compound & symmetry & case & functional & result \\
\hline
potassium radium bismuth oxide (KRa₂BiO₅) & Immm & - & DFT-r2SCAN & electron mass (along c) 0.49 m_e; electron mass (along a) 0.49 m_e; electron mass (along b) 0.99 m_e \\
Sm₂Te₂S & Cmcm & - & r2SCAN+rVV10 & electron mass (along a) 0.35 m_e; electron mass (along b) 0.47 m_e; electron mass (along c) 0.66 m_e \\
intermetallic Mg₄PdSn₂ & Cmmm & - & DFT-r2SCAN & states at the Fermi level 0.31 per eV per atom \\
calcium bismuth ruthenium oxide (CaBiRuO₆) & P3̄1c & - & DFT-r2SCAN & electron mass (in the ab plane) 1.0 m_e; electron mass (along c) 12 m_e \\
Y6Rh2Al & Immm & - & DFT-r2SCAN & elastic constant (C44) 34.3 GPa; elastic constant (C55) 28.0 GPa; elastic constant (C66) 26.2 GPa \\
intermetallic La₂Cu₃InSn₄ & P4̄m2 & 119Sn Mössbauer spectrum & DFT-r2SCAN & mean isomer shift against CaSnO3 or SnO2 1.85 mm/s \\
intermetallic TiVRhGa & F4̄3m & - & r2SCAN + spin-orbit coupling & spin magnetisation 0.61 T \\
intermetallic Ti₄NbPt₅ & P4/mmm & - & DFT-r2SCAN & electrons per atom (filled shells, Ti 3d) 2.9; band centre from the Fermi level (filled shells, Ti 3d) -2.16 eV; electrons per atom (filled shells, Nb 4d) 4.2; band centre from the Fermi level (filled shells, Nb 4d) -2.56 eV; electrons per atom (filled shells, Pt 5d) 8.9; band centre from the Fermi level (filled shells, Pt 5d) -4.20 eV \\
copper tin oxide (Cu₂SnO₃) & Imm2 & - & DFT-r2SCAN & plasma frequency 0.90 eV; rms Fermi velocity 1.49 ×10⁵ m/s; resistivity times mean free path 108 ×10⁻¹⁶ Ω m²; lowest plasma frequency 0.82 eV; highest plasma frequency 1.00 eV; resistivity times mean free path along best axis 74.5 ×10⁻¹⁶ Ω m² \\
GeP7 & P21/c & - & DFT-r2SCAN & electron density of states mass 1.8 m_e; effective density of conduction states at 300 K 6.2e+19 per cm³; distance to the next conduction band 0.00 eV; hole mass 0.60 m_e; hole density of states mass 0.75 m_e; effective density of valence states at 300 K 1.6e+19 per cm³ \\
rubidium sodium magnesium bromide (Rb₃NaMg₂Br₈) & P3̄m1 & - & r2SCAN+rVV10 shifted to the HSE06 gap & refractive index at long wavelengths 1.65; electronic permittivity 2.73; refractive index at 589 nm 1.68; birefringence at long wavelengths 0.021; birefringence at 589 nm 0.021; Abbe number 37 \\
rubidium copper palladium chloride (Rb₃Cu₂PdCl₉) & P3̄m1 & - & r2SCAN+U & magnetisation 0.001 T; spin polarisation at Fermi level -81 % \\
Y₆Ge₂As₃Te & C2/m & - & r2SCAN+rVV10 & interband ε2 (0.5 eV) 28; interband ε2 (0.75 eV) 19; interband ε2 (1 eV) 14; interband ε2 (1.25 eV) 11; interband ε2 (1.5 eV) 10; interband ε2 (2 eV) 8.6 \\
Fr3KF4 & Cmmm & - & r2SCAN shifted to the HSE06 gap + spin-orbit coupling & onset of direct absorption at 1 per μm 6.31 eV; calculated onset above band gap 0.39 eV; onset of direct absorption at 10 per μm 7.62 eV; direct absorption at 589 nm 0.00 per μm; efficiency of an ideal solar cell 0.5 μm thick by direct absorption 0.0 % \\
AcTcPO & P4/nmm & - & DFT-r2SCAN & unscreened plasma energy of free electrons 3.47 eV; least unscreened plasma energy over polarisations 0.36 eV; lowest plasmon 15.76 eV; sunlight absorbed by an opaque piece 63 %; daylight through a 10 nm film 59 %; width of hyperbolic range 0.60 eV \\
sodium silver iridium chloride (NaAgIrCl₆) & P3̄1c & - & DFT-r2SCAN & net spin moment (with spin-orbit coupling) 0.63 μB per formula unit \\
Ra3Y2O5Cl2 & I4/mmm & - & DFT-r2SCAN & nearest neighbours (Y–O) 2.13 Å; nearest neighbours (Ra–O) 2.81 Å; nearest neighbours (Y–Cl) 3.05 Å \\
ZnTiSb₂O₆ & P1 & - & DFT-r2SCAN & elastic constant (C45) 5.3 GPa; elastic constant (C46) -7.5 GPa; elastic constant (C56) -0.6 GPa \\
LaHBrF & R3̄m & - & r2SCAN+rVV10 & quadrupole coupling size (H) 0.029 MHz; highest NQR line (H) 0.022 MHz; field gradient Vzz (Br) -0.60 ×10²¹ V/m²; field gradient's asymmetry (Br) 0.00; quadrupole coupling size (Br) 4.44 MHz; highest NQR line (Br) 2.22 MHz \\
lead bismuth neptunium oxide (PbBiNpO₆) & P4₂nm & - & DFT-r2SCAN & energy above hull 85 meV/atom; cohesive energy 4.92 eV/atom; density 7.98 g/cm³; formation energy with spin-orbit coupling -1.927 eV/atom \\
intermetallic Ta₃WMo₂ & P4/mmm & - & DFT-r2SCAN & states at the Fermi level per eV per atom of its element (Ta 5d) 0.42; states at the Fermi level per eV per atom of its element (W 5d) 0.68; states at the Fermi level per eV per atom of its element (Mo 4d) 0.66 \\
Nb₃V(PO₄)₆ & P1 & - & r2SCAN+U shifted to the HSE06 gap & calculated onset above band gap 0.03 eV; onset of direct absorption at 10 per μm 4.81 eV; direct absorption at 589 nm 0.00 per μm; efficiency of an ideal solar cell 0.5 μm thick by direct absorption 7.0 % \\
CuAlOSe & P4/nmm & - & DFT-r2SCAN & electrons per atom (filled shells, Se 4p) 4.8; band centre from the Fermi level (filled shells, Se 4p) -3.72 eV \\
Y6FeBr10 & P-1 & - & r2SCAN+rVV10 & formation energy -1.7 eV/atom \\